compound & space group & functional & calculated band-gap energy [eV] \\
\hline
Ta2ZrC & Cmmm & hybrid DFT (HSE06) & 0.0 \\
Cs2SnBrI3 & Immm & DFT (r2SCAN) & 1.2 \\